crystal & symmetry & system & method & remark & result \\
\hline
BiSbTe$_{3}$ & P2/m, No. 10 & interstitial copper, ordered alloy & HSE06 + a hydrogenic model with r2SCAN's band mass & an unsure finite-size correction; a lower state may be missing; spin-orbit coupling matters here, and is left out; less sure for a partly filled d or f shell; this method missed its lab check & trap level E$_{t}$ − E$_{v}$ (+1/0) 0.63 eV; trap depth E$_{c}$ − E$_{t}$ (+1/0) 0.00 eV \\
an extra Mo atom in amorphous HfAl2O5 & - & charge +3, mean over cells & r²SCAN & a learned potential made the glass & Bader charge of Mo at the transition state of migration 1.79 e; total magnetisation at the diffusion saddle point 3 μ_B; distance from Mo to its nearest atom at the transition state of migration 1.92 Å; transition-state strain energy of the glass matrix for migration 6.20 eV \\
beta-Ga$_{2}$O$_{3}$ & - & hydrogen-oxygen pair (H$_{i}$–O$_{i}$), total spin moment of 1 μB in the 0 charge state and 0 μB in the -1 charge state, with a metastable structure in the 0 charge state & HISS & one charge is never the lowest (negative U); this method missed its lab check & trap level E$_{t}$ − E$_{v}$ (0/-1) 2.26 eV; trap depth E$_{c}$ − E$_{t}$ (0/-1) 3.13 eV \\
In-Ga-O in the amorphous phase (In:Ga at. ratio 1:5) & - & O atom (bonded to 1 In and 2 Ga at 1.80 to 2.18 Å) (the highest in coupling of 3 such), pristine, quenched model 4 & r2SCAN with semicore states & such values missed their lab check; a learned potential made the glass & ¹⁷O NMR quadrupolar coupling parameter C_Q 5.31 MHz \\
the reaction Ru(C6H6)(chd)* + O* → Ru(chd)* + cyclo[CH(O)CHCHCHCHCH]* on Ru(0001) precovered with 7.5 O per nm² & - & 1.59 nm² cell, chd: 1,3-cyclohexadiene & harmonic transition-state theory on r2SCAN+rVV10//rev-vdW-DF2 & the same calculation in rev-vdW-DF2 missed its lab check on clean surfaces' barriers; the path may rise further; only an estimate, as no saddle converged; may be too fast, as any rise to the separated fragments isn't counted & common logarithm of the rate constant of the forward reaction in s⁻¹ per site, at 200 °C and unit coverages 2.3; common logarithm of the rate constant of the forward reaction in s⁻¹ per site, at 300 °C and unit coverages 3.9; common logarithm of the rate constant of the forward reaction in s⁻¹ per site, at 400 °C and unit coverages 5.1 \\
clean Ge(100)-p(2×2) with buckled dimers & - & surface Ge atom (bonded to 3 Ge, and to N of the adsorbate; 0.6 Å below the adsorbate-free surface's top heavy atom; one of 2 alike) beside intact adsorbed SiH(NMe2)3, θ = 0.78 nm⁻² & r2SCAN on r2SCAN+rVV10 geometries & - & ground-state q$_{Bader}$(Ge) 0.24 e; Q$_{Bader}$ of Ge (final state, incl. core-hole charge) 0.02 e; initial-state Ge 3d5/2 CLS range over like atoms (max − min) 0.12 eV \\
clean W(110) surface & - & band of the rock of CH3 bonded to N (the 2nd highest in wavenumber of 3 such; one mode per cell) at the reacting site after the step SiMe3(NMe2) → SiMe3* + NMe2*, 1.1 nm² supercell & PBEsol & such values missed their lab check in r2SCAN+rVV10; the product may have lower forms & ν̃_harm 1074 cm^-1 \\
non-crystalline In–Ga–Zn oxide with [In]:[Ga]:[Zn] = 1:3:6 & - & Zn atom (bonded to 4 O; 3.57 Å from the defect) at an O vacancy holding one H (charge +1; as H on metal; the missing O was bonded to 1 Ga and 3 Zn; nearest metals Zn at 1.8 Å, Zn at 1.8 Å, Zn at 2.7 Å, Zn at 2.9 Å and Ga at 2.9 Å) & r²SCAN & not checked against measurements; a learned potential made the glass; includes a lasting rearrangement of the glass; without the cell's charged background, about 0.2 eV higher per unit of positive charge; with the core hole its sign may differ & initial-state ΔBE(Zn 1s) vs. the Zn mean in the defect-free film -0.28 eV; Zn 1s BE shift (initial state only, same atom, defective minus pristine) 0.12 eV \\
bare Pt(111) & - & ordered monolayer of the phosphonic acid C11H26NO3P (R-PO(OH)2 → RPO3H* + ½ H2, R = 11-aminoundecyl), 3.75 molecules per nm², 1 per cell & BEEF-vdW on rev-vdW-DF2 geometries & not checked against measurements & SAM formation energy per molecule vs the unfunctionalized surface and gas-phase precursor (negative if exothermic) -1.07 eV; work function of the unfunctionalized surface 5.92 eV \\
monoclinic ZrO2 & P21/c & As on O's site, on the O site with 4 Zr neighbours at a mean 2.21 Å, net spin 1 μB at charge +4 and 0 μB at charge +3 & r2SCAN + one-dimensional multiphonon theory with HSE06 coupling & it has rearranged away from the named sites; one charge is never the lowest (negative U); the host also self-traps holes; the repulsion is overstated; depends on where the coupling is taken; such values missed their lab check badly, and real capture can be far faster & hole capture cross-section σ$_{p}$ at room temperature via direct multiphonon emission, defect charge q = +3 before capture 9.9e-22 cm² \\
amorphous In-Ga-Zn oxide (In:Ga:Zn = 2:3:1) & - & O atom (bonded to 2 In and 2 Ga at 1.87 to 2.41 Å), defect-free, quenched sample 5 & r2SCAN with semicore states & such values missed their lab check; a learned potential made the glass; the sign means little, as η is near 1 & ¹⁷O NMR quadrupolar coupling parameter C_Q 2.70 MHz \\
α-quartz SiO2(10-10) with 7.6 vicinal silanols per nm² & - & band of the bend of OH bonded to Hf and Si (mixed with the Si-O stretch of O bonded to Hf and Si; the higher in wavenumber of 2 such; one mode per cell) at the reacting site after the step O-H* + HfCl4 → O-HfCl3* + HCl, 1.3 nm² cell & r2SCAN+rVV10 & the product may have lower forms & portion of the band attributable to the stated motion 58 % \\
intermediate in the aqueous cleavage of the Ga-O bond of Ga(OH)2(H2O)-OZn(OH)(H2O)2 (a cluster model of an oxide of In, Ga, Zn or Sn, such as IGZO or ITO) by HCl & - & 3 further explicit waters, etchant at 1 mol/L, its parts already together, a path on which the metal first binds the new group; at this point: with the bond whole and a new group other than water on the metal & B3LYP-D4/C-PCM & - & internuclear separation R(Ga–Cl) of the new bond 2.599 Å; ∠(new bond, bond to LG) 176 degrees \\
a shorted capacitor of polar (Pca21) HfO2 (001) between RhAl(110) electrodes & - & 8 cation planes thick, CsCl-type RhAl strained to fit the film, abrupt single-domain model, polarization counted from cubic fluorite, polarized from bottom to top, with one O moved from the film's outermost layer into the electrode at the bottom interface, one per 79 Å², neutral cell, planes counted from the interface that the polarization points away from & r2SCAN+rVV10 & not checked against measurements; an electrode reconstructed & defect-induced band-edge shift in cation plane 1 (referenced to E$_{F}$) -0.04 eV; defect-induced band-edge shift in cation plane 2 (referenced to E$_{F}$) -0.16 eV; defect-induced band-edge shift in cation plane 3 (referenced to E$_{F}$) -0.17 eV; defect-induced band-edge shift in cation plane 4 (referenced to E$_{F}$) -0.13 eV; defect-induced band-edge shift in cation plane 5 (referenced to E$_{F}$) -0.09 eV; defect-induced band-edge shift in cation plane 6 (referenced to E$_{F}$) -0.06 eV \\
reaction Co(acac)* + H* → Co* + Hacac* on Co/Si-terminated CoSi2(110) & - & Hacac: acetylacetone (enol), acac: acetylacetonate & rev-vdW-DF2 & this method puts whole depositions too far uphill & surface reaction energy ΔE, each adsorbate in its own cell -0.31 eV \\
hydroxylated monoclinic HfO$_{2}$($\bar{1}$11) surface (2.3 terminal OH/nm², 2.3 bridging OH/nm²) & - & surface O atom (bonded to 2 Hf, and to Zn of the adsorbate; 0.6 Å below the adsorbate-free surface's top heavy atom) beside the adsorbed product of the step O-H* + O-ZnEt* → (O)2Zn* + C2H6 (earlier: ZnEt2 binds at O-H and loses Et as C2H6), θ = 0.76 nm⁻² & r2SCAN ΔSCF on r2SCAN+rVV10 geometries & its lab check passed, but had no case like this; the product may have lower forms & O 1s BE (vs. E$_{vac}$ of the adsorbate-free surface, one-point calibration to experiment) 535.66 eV; XPS chemical shift of O 1s from the substrate component 0.46 eV; initial-state contribution to the substrate-referenced oxygen 1s binding-energy shift 0.29 eV; final-state relaxation term in BE(O 1s) − BE(substrate O 1s) 0.17 eV \\
4H-SiC & - & carbon-magnesium pair (C$_{Si}$–Mg$_{Si}$), 4H polytype, charge +1, Cs symmetry, local vibrational mode: the 2nd highest of 4 & HSE06 at r2SCAN's lattice & the ground state's spin is unsure; may lie within the host's longitudinal optical band & ν$_{harm}$ 1010 cm^-1 \\
diffusion of the pair of substitutional Cl and a vacancy on Si sites along the coincidence interface of tetragonal MoSi2(110) with Ta-terminated WC-type TaN(0001) & - & coincidence-site match of 4:9 surface cells, θ = 0.1°, TaN strain 2.8%, 2.5% & PBEsol & the same calculation in r2SCAN missed its lab check; an idealized interface & defect segregation energy, E$_{seg}$, from the MoSi$_{2}$ bulk to the boundary (negative for attraction) -2.10 eV \\
oxygen occupying an arsenic lattice site near the interface of Al$_{2}$O$_{3}$ on As-terminated In$_{0.5}$Ga$_{0.5}$As(001) & - & 9.4 Å into the In0.5Ga0.5As from interface 2, the lower As-terminated (001) face of In0.5Ga0.5As against Al2O3, at a site bonded to 2 Ga + 2 In & HISS & one site in one model; a metastable level in HSE06; the same calculation in HSE06 missed its lab check & energy of the 0/-1 transition level relative to the valence-band edge of In$_{0.5}$Ga$_{0.5}$As 0.79 eV \\
GaAs & - & magnesium-vacancy pair (Mg$_{Ga}$–V$_{As}$), charge +1, spin 1/2, about C3v symmetry, nucleus: As with 4 Ga at 2.43 to 2.49 Å, 2.43 Å from the atom with the most spin, mean of 3 alike & DD-PBE0 on HSE06 geometries & this charge is never the stable one; not fully relaxed; the isotropic part lacks core polarization & isotropic part of the ⁷⁵As hyperfine interaction -1.97 MHz; ⁷⁵As dipolar hyperfine coupling A$_{dip}$ (A∥ = A$_{iso}$ + 2A_dip) 5.77 MHz \\
AuAl$_{2}$ & Fm$\bar{3}$m, No. 225 & nitrogen-vacancy pair (N$_{i}$–V$_{Al}$) & LAK + defect scattering theory & not checked against measurements; spin-orbit coupling would change it; only metastable, as the same atoms are lower as a pair & Δρ$_{0}$/c in the dilute limit 23.0 μΩ cm per at.% \\
hydroxylated α-Al2O3(0001), with 15.3 bridging OH per nm² & - & band of the O-H stretch of OH bonded to two Al (the lower in wavenumber of 2 such; one mode per cell) at the reacting site before the step Ru(chd)(CO)3 → Ru(chd)(CO)2* + CO (chd = 1,3-cyclohexadiene), 1.4 nm² cell & PBEsol & not checked against measurements & I$_{IR}$ per cell (E ⊥ surface) 6.8 km/mol \\
β-Si3N4(0001) with 6.0 NH2 and 6.0 NH per nm² & - & Zr atom (in a molecule with no bond to the surface; bonded to 3 N and 5 C) of intact adsorbed ZrCp(NMe2)3, coverage 0.67 per nm² & r2SCAN+rVV10 & - & Zr–N bond length 2.07 Å; d$_{min}$(Zr–C) 2.58 Å; longest Zr-C bond distance 2.59 Å; vertical distance above the highest heavy atom of the adsorbate-free surface 3.8 Å \\
cubic Y$_{2}$O$_{3}$ & - & substitutional zirconium impurity at the yttrium site, charge 0, spin 1/2, on the Y site with 6 O at a mean 2.28 Å, about C3 symmetry, nucleus: Y with 6 O at 2.24 to 2.34 Å, 3.81 Å from the atom with the most spin, mean of 3 alike & HSE06 & - & ∫(ρ↑ − ρ↓) dV over the atom's Voronoi cell 0.050 electrons; N$_{s}$↑ − N$_{s}$↓ in the atom's PAW sphere 0.001 electrons; l = 1 component of the spin population in the atom's PAW sphere 0.007 electrons; d-orbital spin population in the atom's PAW sphere 0.025 electrons; f-projected spin magnetization within the atom's PAW sphere 0.003 electrons \\